| formula | space group | theory | V/N [Å3/atom] |
|---|---|---|---|
| GaAl3As3Bi | R3m, no. 160 | DFT-HSE06 | 25.0 |